Computed values

RPBE//r2SCAN+rVV10 predicts that the reaction H2S → SH* + H* (dissociative adsorption) on Mo(110) with a 0.5 ML p(2×1) O overlayer in threefold hollow sites (1.12 nm² cell) (remark: r2SCAN+rVV10 missed its lab check on barriers) has an activation energy with respect to the adsorbed reactant of 0.27 eV, a transition state energy with respect to the isolated reactants of 0.16 eV and a backward reaction barrier of 0.63 eV. DFT (r2SCAN) gives an O atom (of a hydroxyl; neighbours In at 2.27 Å (which has 6 O), In at 2.32 Å (6 O), In at 2.44 Å (5 O); H at 1.004 Å; 1.0 Å from the defect) at interstitial H (charge -1; as a hydroxyl; nearest metals Ga at 2.5 Å, In at 2.5 Å, In at 2.6 Å, In at 2.7 Å and Zn at 2.8 Å) in amorphous 1:1:4 indium-gallium-zinc oxide (remark: such values missed their lab check; a learned potential made the glass; it may ionize in a larger cell; metals trap two of the electrons, and in HSE06 such forms are almost never as stable as charge +1; includes a lasting rearrangement of the glass) a NQCC C_Q for ¹⁷O of -3.46 MHz and an electric field gradient asymmetry parameter of 0.52. r2SCAN with spin–orbit coupling + Boltzmann transport predicts that ZrAu3 (space group Pmmn) (with the a axis shorter than b) (remark: the same calculation in r2SCAN missed its lab check) has an electron-phonon resistivity at 673 K along [100] of 91.0 μΩ-cm, a ρb(673 K), phonon-limited of 57.5 μΩ-cm, a ρc(673 K), phonon-limited of 110 μΩ-cm and a direction-averaged phonon-limited resistivity at 673 K of 80.1 μΩ-cm. PBE0-D3(BJ) predicts that the gas-phase reaction [Cd(NEt2)2]2 → 2 Cd(NEt2)2 (remark: not checked against measurements) has a dissociation enthalpy at 298 K of 132.1 kJ mol⁻¹ and a reaction entropy ΔSr (298 K, 1 bar) of 235 J/(mol K). DFT (r2SCAN) predicts that Cu on Ru's site in Ru (space group P63/mmc) (remark: not checked against measurements) has an E_sol(Cu) vs. bulk Cu of 0.94 eV. harmonic transition-state theory on r2SCAN+rVV10//rev-vdW-DF2 predicts that the reaction Ni(EtCp)* + H* → Ni* + EtCpH* on Ni/Si-terminated NiSi(111) (EtCpH: 1-ethylcyclopentadiene) (remark: the same calculation in rev-vdW-DF2 missed its lab check on barriers; the saddle is only one stage's, and another may be higher; DFT didn't follow the whole path) has a lg(kf/s⁻¹) at 200 °C, site-normalised, unit coverages of -9.6, a lg(kf/s⁻¹) at 300 °C, site-normalised, unit coverages of -5.5, a lg(kf/s⁻¹) at 400 °C, site-normalised, unit coverages of -2.7 and a log10 of the backward rate constant in site⁻¹ s⁻¹ at 300 °C and unit coverages of -1.3. r2SCAN+rVV10 gives the etch step (*Si)2(*SiI)SiI + HI(g) → (*Si)(*SiI)SiI2 + *SiH (HI breaking the Si-Si back bond) on I-terminated Si(100)-(2×1) (one I per dimer atom) (1.18 nm² cell) (remark: includes the strain of a crowded layer) a Si-I distance at the transition state (a bond that the reaction forms) of 2.87 Å, a Si-H distance at the transition state (a bond that the reaction forms) of 1.69 Å, a scissile I–H bond length in the transition structure of 2.27 Å, a scissile Si–Si bond length in the transition-state geometry of 2.59 Å and a lower bound for the imaginary wavenumber at the transition state of 290 cm⁻¹. r2SCAN+rVV10 predicts that a freestanding (110)-oriented tetragonal Hf0.5Zr0.5O2 (P42/nmc) thin film with a thickness of 4 cation layers (indexed on a 3.6 × 3.6 × 5.2 Å cell, Hf and Zr in alternate planes, bare, held to its symmetry) (remark: this method missed its lab check; keeps its phase only while its symmetry is held) has a percentage change from bulk in the separation of cation layers 1 and 2 (labelled from the surface inwards, mean of upper and lower faces) of 3.0 % and a percentage change from bulk in the separation of cation layers 2 and 3 (labelled from the surface inwards, mean of upper and lower faces) of 1.4 %.